DFT results

Calculations on Mg_Ga at the 180° domain wall parallel to (10-10) in hexagonal wurtzite GaN (zigzag inversion domain boundary (IDB*), charge state q = -1, one defect per 197 Å² of wall, planar wall motion) with HSE06 on r2SCAN+rVV10 geometries (remark: not checked against measurements; uncorrected for its images' field, which can attract the wall) yield an activation energy for the domain wall to step through the defect (easier direction) of 6.404 eV, an activation energy of the single wall step that crosses the defect, taken in the harder direction of 6.595 eV, a maximum cumulative energy rise as the domain wall passes the defect, easier direction of 6.745 eV and a highest overall energy barrier for domain-wall motion past the defect in the harder direction of 6.745 eV.
With LDA on r2SCAN+rVV10 geometries, we obtain for W in place of Zr at the 180° domain wall on (010) in polar orthorhombic (Pca21) ZrO2 (with the tetragonal pattern reversed and the polar layers in register, which is locally Pbca, charge +2, defect at (0, 0, 0) of the non-polar parent's cell, one defect per 54 Å² of wall, wall moving with oxygen crossing the cation plane) (remark: not checked against measurements; uncorrected for its images' field, which can attract the wall) an activation energy for the domain wall to step through the defect (easier direction) of 0.909 eV, an activation energy of the single wall step that crosses the defect, taken in the harder direction of 0.926 eV, a maximum cumulative energy rise as the domain wall passes the defect, easier direction of 0.972 eV and a highest overall energy barrier for domain-wall motion past the defect in the harder direction of 0.974 eV.
Calculations on N substituting for O at the 180° domain wall on (100) in ferroelectric orthorhombic (Pca2_1) ZrO2 (with the tetragonal pattern reversed and the polar layers in register, charge -1, defect at (0.25, 0.25, 0.25) of the non-polar parent's cell, 4-fold O site, one defect per 51 Å² of wall, wall moving with oxygen crossing the cation plane) with PBEsol on r2SCAN+rVV10 geometries (remark: not checked against measurements; uncorrected for its images' field, which can attract the wall) yield an activation energy for the domain wall to step through the defect (easier direction) of 0.044 eV, an activation energy of the single wall step that crosses the defect, taken in the harder direction of 0.182 eV, a maximum cumulative energy rise as the domain wall passes the defect, easier direction of 0.236 eV and a highest overall energy barrier for domain-wall motion past the defect in the harder direction of 0.238 eV.
With r2SCAN+rVV10, we obtain for H in place of O at the 180° domain wall on (010) in polar orthorhombic (Pca21) Hf0.5Zr0.5O2 (with the tetragonal pattern reversed and the polar layers in register, which is locally Pbca, cations ordered in planes that alternate along c, charge +1, defect at (0.25, 0.75, 0.25) of the non-polar parent's cell, 3-fold O site, one defect per 53 Å² of wall, wall moving with oxygen crossing the cation plane) (remark: not checked against measurements; uncorrected for its images' field, which can attract the wall) an activation energy for the domain wall to step through the defect (easier direction) of 0.710 eV, an activation energy of the single wall step that crosses the defect, taken in the harder direction of 0.803 eV, a maximum cumulative energy rise as the domain wall passes the defect, easier direction of 0.879 eV and a highest overall energy barrier for domain-wall motion past the defect in the harder direction of 0.882 eV.
With r2SCAN+rVV10, we obtain for N substituting for O at the 180° domain wall on (010) in ferroelectric orthorhombic (Pca2_1) HfO2 (with the tetragonal pattern reversed and the polar layers in register, which is locally Pbca, charge -1, defect at (0.25, 0.75, 0.25) of the non-polar parent's cell, 3-fold O site, one defect per 53 Å² of wall, wall moving with oxygen staying in its cation tetrahedron) (remark: not checked against measurements; uncorrected for its images' field, which can attract the wall) an activation energy for the domain wall to step through the defect (easier direction) of 1.985 eV, an activation energy of the single wall step that crosses the defect, taken in the harder direction of 2.030 eV, a maximum cumulative energy rise as the domain wall passes the defect, easier direction of 2.333 eV and a highest overall energy barrier for domain-wall motion past the defect in the harder direction of 2.376 eV.
Calculations on Ca substituting for Hf at the 180° domain wall on (010) in ferroelectric orthorhombic (Pca2_1) Hf0.5Zr0.5O2 (for a defect in the -2 charge state at (0, 0, 0) of the nonpolar parent cell, one per 53 Å² of wall, cation layers alternating along c, tetragonal distortion inverted, polar layers in registry, Pbca-like wall advancing as O moves through the cation plane) with HSE06 on r2SCAN+rVV10 geometries (remark: not checked against measurements; uncorrected for its images' field, which can attract the wall) yield an activation energy for the domain wall to step through the defect (easier direction) of 1.000 eV, an activation energy of the single wall step that crosses the defect, taken in the harder direction of 1.036 eV, a maximum cumulative energy rise as the domain wall passes the defect, easier direction of 1.000 eV and a highest overall energy barrier for domain-wall motion past the defect in the harder direction of 1.036 eV.
Calculations on La in place of Hf paired with a vacancy of O at the 180° domain wall on (010) in polar orthorhombic (Pca21) Hf0.5Zr0.5O2 (with the tetragonal pattern reversed and the polar layers in register, which is locally Pbca, cations ordered in planes that alternate along c, charge +1, defect at (0, 0, 0) and (-0.25, -0.25, -0.25) of the non-polar parent's cell, 3-fold O site, one defect per 53 Å² of wall, wall moving with oxygen crossing the cation plane) with LDA on r2SCAN+rVV10 geometries (remark: not checked against measurements; uncorrected for its images' field, which can attract the wall) yield an activation energy for the domain wall to step through the defect (easier direction) of 0.584 eV, an activation energy of the single wall step that crosses the defect, taken in the harder direction of 1.789 eV, a maximum cumulative energy rise as the domain wall passes the defect, easier direction of 0.855 eV and a highest overall energy barrier for domain-wall motion past the defect in the harder direction of 2.079 eV.
With r2SCAN+rVV10, we obtain for B in place of Al at the 180° domain wall on (21-30) in wurtzite AlN (an IDB* with a kink every 2½ cells, whose step moves those kinks, charge 0, one defect per 82 Å² of wall) (remark: not checked against measurements) an activation energy for the domain wall to step through the defect (easier direction) of 0.712 eV, an activation energy of the single wall step that crosses the defect, taken in the harder direction of 0.716 eV, a maximum cumulative energy rise as the domain wall passes the defect, easier direction of 1.242 eV, a highest overall energy barrier for domain-wall motion past the defect in the harder direction of 1.242 eV and a ΔE‡ for motion of the undefected domain wall, same area of wall of 1.025 eV.
With r2SCAN on r2SCAN+rVV10 geometries, we obtain for Ga_Zn at the 180° domain wall parallel to (10-10) in hexagonal wurtzite ZnO (zigzag inversion domain boundary (IDB*), charge state q = +1, one defect per 101 Å² of wall, planar wall motion) (remark: not checked against measurements; uncorrected for its images' field, which can attract the wall) an activation energy for the domain wall to step through the defect (easier direction) of 1.401 eV, an activation energy of the single wall step that crosses the defect, taken in the harder direction of 1.538 eV, a maximum cumulative energy rise as the domain wall passes the defect, easier direction of 1.567 eV and a highest overall energy barrier for domain-wall motion past the defect in the harder direction of 1.583 eV.
Calculations on V_O at the 180° domain wall parallel to (010) in the polar orthorhombic Pca2₁ phase of HfO2 (with the tetragonal pattern reversed and the polar layers in register, which is locally Pbca, at +1% biaxial strain across the polar axis, charge +2, defect at (0.25, 0.25, 0.25) of the non-polar parent's cell, 4-fold O site, one defect per 53 Å² of wall, wall moving with oxygen crossing the cation plane) with PBEsol on r2SCAN+rVV10 geometries (remark: not checked against measurements; uncorrected for its images' field, which can attract the wall) yield an activation energy for the domain wall to step through the defect (easier direction) of 1.217 eV, an activation energy of the single wall step that crosses the defect, taken in the harder direction of 1.247 eV, a maximum cumulative energy rise as the domain wall passes the defect, easier direction of 1.296 eV and a highest overall energy barrier for domain-wall motion past the defect in the harder direction of 1.296 eV.
With r2SCAN on r2SCAN+rVV10 geometries, we obtain for polar orthorhombic Pca2₁ HfO2 with Y on an Hf site paired with a vacant O site at the 180° domain wall on (010) (Pbca-like DW, reversed tetragonal mode, in-register polar layers, q = +1, pair at nonpolar parent positions (0, 0, 0) and (0.25, -0.25, -0.25), O site (CN = 3), A_DW = 53 Å² per pair, DW motion via the through-cation-plane O path) (remark: not checked against measurements; the defect partly reverses its neighbours; the defect changes its form as the wall passes; a layer can be half reversed, so the wall's places are only nominal; a lower path may be missing; uncorrected for its images' field, which can attract the wall) an activation energy for the domain wall to step through the defect (easier direction) of 1.134 eV, an activation energy of the single wall step that crosses the defect, taken in the harder direction of 1.304 eV, a maximum cumulative energy rise as the domain wall passes the defect, easier direction of 1.335 eV and a highest overall energy barrier for domain-wall motion past the defect in the harder direction of 1.412 eV.
Calculations on polar orthorhombic Pca2₁ Hf0.5Zr0.5O2 with Y on an Hf site paired with a vacant O site at the 180° domain wall on (010) (wall: locally Pbca with tetragonal pattern reversed and polar layers in register, cation order: alternating planes along c, charge: +1, defect positions: (0, 0, 0) and (0.25, -0.25, 0.25) in nonpolar parent cell, site: O (CN 3), wall area per complex: 53 Å², wall motion: O crosses cation plane) with HSE06 on r2SCAN+rVV10 geometries (remark: not checked against measurements; uncorrected for its images' field, which can attract the wall) yield an activation energy for the domain wall to step through the defect (easier direction) of 1.004 eV, an activation energy of the single wall step that crosses the defect, taken in the harder direction of 1.095 eV, a maximum cumulative energy rise as the domain wall passes the defect, easier direction of 1.071 eV and a highest overall energy barrier for domain-wall motion past the defect in the harder direction of 1.095 eV.